Computed values

Ga2CuSiN4 (P-6m2), neutral v_Si, 32-atom cell, from the pure elements by DFT (PBEsol) → formation energy E_f 7.98 eV